Compound; Space group; Case; Theory; Result
Ag5Pt3; Cmmm, no. 65; -; DFT (r2SCAN); formation energy 0.00 eV per atom
CaCs2ClI3(010) surface; Immm, no. 71; 15.1 Å thick; hybrid DFT (HSE06); electron affinity 1.49 eV